Calculated properties

With HSEsol, we obtain for K2EuSiSe5 (P2_1/c) a net magnetic moment μ of 0.78 μB/atom. Calculations on C15 ZrMo2 (Fd-3m) with B3LYP yield a net magnetic moment μ of 0.05 μB/atom. With SCAN, we obtain for A15 Cr3Ir (remark: in its own antiferromagnetic order) a net magnetic moment μ of 0.00 μB/atom. Calculations on MnIrSn (F-43m) with DFT (PBE) (remark: in its own antiferromagnetic order) yield a net magnetic moment μ of 0.00 μB/atom. Calculations on zinc-blende manganese monosulfide with optB86b-vdW (remark: in its own antiferromagnetic order) yield a net magnetic moment μ of 0.00 μB/atom. Calculations on C15 LaRu2 (Fd-3m) with r2SCAN+D4 yield a net magnetic moment μ of 0.10 μB/atom. With r2SCAN meta-GGA, we obtain for D03 Fe3Ga a net magnetic moment μ of 1.92 μB/atom. With r2SCAN meta-GGA, we obtain for Cs (Im-3m) a net magnetic moment μ of 0.00 μB/atom. With r2SCANh, we obtain for CoFe2O4 (Imma) a net magnetic moment μ of 0.43 μB/atom. In experiments on CoFe2O4 (spinel, Fd-3m), the saturation moment per atom is 0.529 μB (0 K). Calculations on cubic perovskite potassium trifluoronickelate with optB86b-vdW (remark: in its own antiferromagnetic order) yield a net magnetic moment μ of 0.00 μB/atom. With r2SCANh, we obtain for Mn2Al3Si3O11(OH)3 (P2_1/m) (remark: in its own antiferromagnetic order) a net magnetic moment μ of 0.00 μB/atom. Calculations on CoPS3 (C2/m) with HSEsol (remark: in its own antiferromagnetic order) yield a net magnetic moment μ of 0.00 μB/atom.